{"formula": "Sr5Si4", "sg": "C2/m", "xc": "DFT-r2SCAN", "formation energy [eV per atom]": -0.49}
{"formula": "InPd14Mg", "sg": "P4/mmm", "case": "neutral In_Pd (site 4 of 5), relative to the pure elements, supercell of 32 atoms", "xc": "r²SCAN+SOC", "remark": "doubtful: it includes the strain energy of another functional's geometry", "formation energy [eV]": -0.74}
{"formula": "Ga3PtNb2", "sg": "P63/mmc", "case": "neutral V_Pt, relative to the pure elements, supercell of 36 atoms", "xc": "MS0", "remark": "doubtful: it includes the strain energy of another functional's geometry", "formation energy [eV]": 2.64}
{"formula": "orthorhombic MnNiGe", "sg": "Pnma", "case": "(010) surface, 5.4 Å film", "xc": "DFT-PBEsol", "density of states within about 0.2 eV of the Fermi level [states/eV per atom]": 0.648, "spin polarisation near the Fermi level [%]": -27.95, "largest spin moment on one atom [μB]": 3.636}
{"formula": "(10-10)-oriented Pd2Te3 surface", "sg": "P-3m1", "case": "7.1 Å slab", "xc": "DFT-r2SCAN", "work function [eV]": 4.80}
{"formula": "Ta2MoVS8", "sg": "Pmm2", "case": "neutral S vacancy (next to 1 Mo and 2 Ta), 24-atom cell, from the pure elements", "xc": "r²SCAN+D3(BJ)", "formation energy [eV]": 3.38}
{"formula": "(001)-oriented Al2NiTi surface", "sg": "Cmcm", "case": "15.6 Å slab", "xc": "DFT-r2SCAN", "density of states within about 0.2 eV of the Fermi level [states/eV per atom]": 0.660}
{"formula": "(001)-oriented Ag6Au2Mn surface", "sg": "C2/m", "case": "18.1 Å slab", "xc": "DFT-PBEsol", "magnetic moment [μB per atom]": 0.48}